Calculated properties

compound; case; method; remark; transition level above valence band of bixbyite In2O3 (+1/0) [eV]; transition level below conduction band of bixbyite In2O3 (+1/0) [eV]; transition level above valence band of amorphous Al2O3 (+1/0) [eV]; transition level below conduction band of amorphous Al2O3 (+1/0) [eV]
interstitial O near the interface of amorphous Al2O3 on bixbyite In2O3(001); 0.0 Å into the amorphous Al2O3 from interface 2, bonded to 1 Al + 1 In + 1 O at charge +2, bonded to 4 In at charge -2; HSE06; "one site in one model; a metastable level; this method missed its lab check"; 1.07; 1.53; 0.60; 4.84